{"compound": "RbSbS2", "space_group": "C2/c", "method": "r2SCAN+rVV10", "shear modulus [GPa]": 6, "Young's modulus [GPa]": 16.3}
{"compound": "PtAu2Al6", "space_group": "Immm", "method": "PBEsol", "shear modulus [GPa]": 39, "Young's modulus [GPa]": 107}
{"compound": "MgGaAlSiN4", "space_group": "I-4", "method": "r2SCAN+rVV10", "shear modulus [GPa]": 115, "Young's modulus [GPa]": 290}
{"compound": "ordered Cd0.5Zn0.5Sb2", "space_group": "F222", "method": "r2SCAN+rVV10", "shear modulus [GPa]": 19, "Young's modulus [GPa]": 49}